First-principles data

## N occupying the oxygen site in amorphous 1:3:2 In-Ga-Zn oxide, parent site O, CN = 3: Ga (1.84 Å), Zn (1.89 Å), In (2.16 Å)
HSE06 (relaxed in HSE06) results
remark: a learned potential made the glass; not checked against measurements, and a related check on crystals missed; the RPA puts such levels lower in energy; one site in one model; may include the glass's own relaxation
trap depth Ec − Et (+1/−1): 1.12 eV

## amorphous SiO₂ surface bearing 4.1 OH groups per nm², MoCl5 adsorbed on a full inhibitor layer of bis(dimethylamino)dimethylsilane (bound by SiMe2(NMe2)2 + H* → SiC4H12N* + C2H7N; 2.1 per nm²), 1.45 nm² surface unit cell, gas-phase pressure of 10 Pa
transition-state theory on HSE06-D3(BJ)//r2SCAN+rVV10 results
remark: not checked against measurements; one patch of a glass that a learned potential made; the slab has a lower form; with estimated vibrations
log10 of the equilibrium fractional coverage by the intact molecule at 400 °C, ignoring reactions: -7.4

## Σ3 [11̄0] (221̄)/(001) asymmetric tilt boundary in fcc iridium
r2SCAN + Landauer transport results
remark: this method missed its lab check
area-specific resistance: 0.485 fΩ m²
mean electron reflectance with the (221̄) grain as the incident side: 48.2 %
mean electron reflectance with the (001) grain as the incident side: 50.1 %
Landauer–Büttiker conductance per unit area: 1.013 ×10¹⁵ S/m²

## gaseous Ru(O2CH), name: (formato)ruthenium
binary-encounter-Bethe (BEB) theory on Hartree-Fock orbitals with an ωB97M-V threshold results
remark: not checked against measurements; Hartree-Fock's electronic state may differ from DFT's
electron-impact ionisation rate coefficient for Maxwellian electrons at kT = 2 eV: 3.8e-16 m³/s
electron-impact ionisation rate coefficient for Maxwellian electrons at kT = 3 eV: 2.6e-15 m³/s
electron-impact ionisation rate coefficient for Maxwellian electrons at kT = 5 eV: 1.5e-14 m³/s
electron-impact ionisation rate coefficient for Maxwellian electrons at kT = 10 eV: 7.4e-14 m³/s

## surface step BH₃* + Br* → BH₂* + HBr* on the (111) face of molybdenum
harmonic transition-state theory on RPBE//rev-vdW-DF2 results
remark: only an estimate, as no saddle converged
log10 of the forward rate constant in s⁻¹ at 200 °C, per site at unit coverages: -11.5
log10 of the forward rate constant in s⁻¹ at 300 °C, per site at unit coverages: -7.1
log10 of the forward rate constant in s⁻¹ at 400 °C, per site at unit coverages: -4.0
log10 of the site-normalized backward rate constant in s⁻¹ at unit coverages, 300 °C: 10.0

## baddeleyite-type HfO₂, substitutional Te on the O site, 4-fold Hf-coordinated O site, mean distance 2.20 Å, total magnetic moment 1 μB for q = +5 and 0 μB for q = +4, metastable configuration for q = +4
HISS results
remark: it has rearranged away from the named sites; one charge is never the lowest (negative U); an unsure charge correction; the host also self-traps holes; such barriers missed their lab check, and real ones can be far lower
classical activation energy for hole capture at charge +4, from the CC diagram: 0.12 eV
Marcus barrier height for hole trapping at the defect with charge +4: 0.08 eV

## uncovered (111) face of copper, O atom (in CO; bonded to C) of reacted Fe(CO)5 (split into C4FeO4 (on Cu) and CO (on Cu)), 1.14 nm⁻² coverage
PBEsol ΔSCF on r2SCAN+rVV10 geometries results
remark: not checked against measurements; other products may be lower
ΔEB(O 1s) vs. the mean for inequivalent C-bound O in Fe(CO)₅(g) after adding the work function Φ of the adsorbate-free surface: -3.71 eV

## isolated system of one neutral zinc atom and one neutral palladium atom, positive sign corresponds to δ+ on Pd, lowest electronic state obtained
scalar-relativistic r2SCAN results
net electric dipole at a pair distance of 1.3 Å: 0.87 D
net electric dipole at a pair distance of 1.4 Å: 0.99 D
net electric dipole at a pair distance of 1.5 Å: 0.91 D
net electric dipole at a pair distance of 1.6 Å: 0.80 D
net electric dipole at a pair distance of 1.8 Å: 0.59 D
net electric dipole at a pair distance of 2 Å: 0.44 D